Simulation summary

[HSE06 on r2SCAN+rVV10 geometries] bromine-doped 2H-MoS₂ (P63/mmc) at a doping level of 7.7×10²⁰ atoms/cm³ (2.08% S-site substitution), bulk, supercell with neutral dopants, fixed undoped r2SCAN+rVV10 lattice, Wyckoff site symmetry 3m, spin-orbit coupling omitted (remark: not checked against measurements): calculated intrinsic band gap of the host material = 1.489 eV
[r²SCAN] arsenic-doped CdTe (F-43m) with a dopant concentration of 4.5×10²⁰ atoms/cm³ (3.12% of the tellurium replaced), periodic dopant array, charge state q = 0, cell fixed to the undoped r2SCAN+rVV10 lattice, no SOC (remark: not checked against measurements): calculated intrinsic band gap of the host material = 1.208 eV
[HSE06 on r2SCAN geometries] Ge-substituted GaP (F-43m, Ga-site dopant fraction 6.25%, dopant concentration 1.5×10²¹ cm⁻³), neutral dopants in a periodic supercell, undoped r2SCAN lattice parameters, without SOC (remark: not checked against measurements): calculated intrinsic band gap of the host material = 2.263 eV
[TASK on r2SCAN geometries] Bi-doped 4H-SiC (P6₃mc, 0.781% of Si sites substituted, 3.8×10²⁰ cm⁻³), uncharged dopants in a regular array, each on a quasi-cubic site next to 4 carbon atoms, r2SCAN lattice as before doping, 3m symmetry at the dopant, SOC ignored (remark: not checked against measurements): calculated intrinsic band gap of the host material = 2.955 eV
[r²SCAN] calcium-doped GaSb (F-43m) with a dopant concentration of 5.5×10²⁰ atoms/cm³ (3.12% of the gallium replaced), neutral-dopant supercell, cell held at the pristine r2SCAN+rVV10 lattice, point symmetry 3m at the site, spin-orbit coupling omitted (remark: not checked against measurements): calculated intrinsic band gap of the host material = 0.506 eV
[LAK on r2SCAN geometries] nitrogen-doped SiGe (F-43m) with a dopant concentration of 2.2×10²⁰ atoms/cm³ (0.926% of the germanium replaced), ordered alloy, periodic neutral dopants on 3m-symmetry sites, pristine r2SCAN cell, no SOC (remark: not checked against measurements): calculated intrinsic band gap of the host material = 1.112 eV
[r²SCAN] boron-doped R3m InGaZnO₄ with a dopant concentration of 1.4×10²¹ cm⁻³ (11.1% of the indium sites), host crystal with unmixed Ga and Zn layers at its undoped r2SCAN lattice constants, regularly spaced neutral dopants on sites with mirror symmetry only, without spin-orbit effects (remark: not checked against measurements): calculated intrinsic band gap of the host material = 1.749 eV
[HSE06 on r2SCAN+rVV10 geometries] 2H-WS2 (P63/mmc) with Si on 2.08% of the S sites (7.7×10²⁰ cm⁻³), bulk layered crystal, periodic array of neutral dopants, at the undoped r2SCAN+rVV10 lattice, no spin-orbit coupling (remark: not checked against measurements): calculated intrinsic band gap of the host material = 1.576 eV, calculated Eg between filled and empty bands (doped supercell, sampled k-points) = 0.613 eV
[LAK on r2SCAN+rVV10 geometries] γ-InSe (R3m) with N on 6.25% of the Se sites (1.1×10²¹ cm⁻³), bulk layered crystal, periodic array of neutral dopants, site beside 3 In (in its layer's upper half, along z), at the undoped r2SCAN+rVV10 lattice, site symmetry 3m, no spin-orbit coupling (remark: not checked against measurements): calculated intrinsic band gap of the host material = 1.152 eV
[r²SCAN] α-Ga2O3 (R-3c) with Sn on 1.56% of the Ga sites (6.5×10²⁰ cm⁻³), periodic array of neutral dopants, at the undoped r2SCAN lattice, no spin-orbit coupling (remark: not checked against measurements): calculated intrinsic band gap of the host material = 3.513 eV
[r²SCAN] Zn2SnO4 (P4122) with Ge on 3.12% of the Zn sites (7.7×10²⁰ cm⁻³), periodic array of neutral dopants, site beside 6 O, at the undoped r2SCAN lattice, site symmetry 2, no spin-orbit coupling (remark: not checked against measurements): calculated intrinsic band gap of the host material = 2.006 eV
[TASK on r2SCAN geometries] hexagonal InN (P63mc) in which O substitutes for 2.78% of the N (dopant concentration 8.9×10²⁰ cm⁻³), neutral dopants in a periodic supercell, undoped r2SCAN lattice parameters, without SOC (remark: not checked against measurements): calculated intrinsic band gap of the host material = 0.585 eV
[TASK on r2SCAN geometries] AlAs (F-43m) with Ge on 3.12% of the As sites (6.8×10²⁰ cm⁻³), periodic array of neutral dopants, at the undoped r2SCAN lattice, no spin-orbit coupling (remark: not checked against measurements): calculated intrinsic band gap of the host material = 2.452 eV
[r²SCAN] MgZnO2 (Pmc21) with Mo on 3.12% of the Zn sites (6.6×10²⁰ cm⁻³), ordered alloy, periodic array of neutral dopants, at the undoped r2SCAN lattice, site symmetry 1, no spin-orbit coupling (remark: not checked against measurements): calculated intrinsic band gap of the host material = 2.659 eV
[r²SCAN] Ti-substituted rutile GeO₂ (P42/mnm) ([Ti] = 1.5×10²¹ cm⁻³, 4.17% of Ge sites), neutral dopants in a periodic supercell, undoped r2SCAN lattice parameters, without SOC (remark: not checked against measurements): calculated intrinsic band gap of the host material = 2.453 eV, calculated Eg between filled and empty bands (doped supercell, sampled k-points) = 2.639 eV
[HSE06 on r2SCAN geometries] InN:C (P63mc, [C] = 2.0×10²¹ cm⁻³, 6.25% of In sites), neutral dopants repeated periodically, r2SCAN lattice constants of the undoped host, site symmetry m (Cs), SOC neglected (remark: not checked against measurements): calculated intrinsic band gap of the host material = 0.668 eV